DFT results

Task: estimate the PBEsol result for TaNi₆Al (space group P4/mmm).
Answer: volume 11.4 Å³/atom

Task: estimate the r2SCAN result for PbCdSe₂ (space group P6₃mc).
Answer: calculated band gap 1.42 eV